DFT results

[r²SCAN+D3(BJ)] monoclinic Mo1 Nb2 Te6 [C2/m]: mean atomic volume = 26.6 Å³ per atom